DFT results

[DFT (r2SCAN)] PrPmO2(O2) (space group Cm): nearest neighbours (O–O) = 1.49 Å, nearest neighbours (Pm–O) = 2.34 Å, nearest neighbours (Pr–O) = 2.36 Å
[DFT (r2SCAN)] Ga2AgRhSc4 (space group #166): nearest neighbours (Sc–Rh) = 2.77 Å, nearest neighbours (Sc–Ga) = 2.83 Å, nearest neighbours (Sc–Ag) = 2.93 Å
[DFT (r2SCAN)] Zr10Si3Sb3 (space group #189): nearest neighbours (Zr–Zr) = 2.73 Å, nearest neighbours (Zr–Si) = 2.79 Å, nearest neighbours (Zr–Sb) = 2.85 Å
[DFT (r2SCAN)] Ta2NbW2Mo4 (space group C2/m): nearest neighbours (W–W) = 2.70 Å, nearest neighbours (Mo–Mo) = 2.72 Å, nearest neighbours (Nb–Mo) = 2.76 Å, nearest neighbours (Ta–Mo) = 2.76 Å
[r2SCAN+rVV10] Sn2CuLiCl6 (space group #146): nearest neighbours (Cu–Cl) = 2.24 Å, nearest neighbours (Li–Cl) = 2.44 Å, nearest neighbours (Sn–Cl) = 2.62 Å
[r2SCAN+rVV10] ScBeRbSe3 (space group #63): nearest neighbours (Be–Se) = 2.22 Å, nearest neighbours (Sc–Se) = 2.69 Å, nearest neighbours (Rb–Se) = 3.41 Å
[DFT (r2SCAN)] Ag2Mg5Y (space group #71): nearest neighbours (Mg–Ag) = 2.78 Å, nearest neighbours (Y–Ag) = 3.17 Å
[r2SCAN+rVV10] RaNa2As4 (space group #15): nearest neighbours (As–As) = 2.43 Å, nearest neighbours (Na–As) = 3.05 Å, nearest neighbours (Ra–As) = 3.40 Å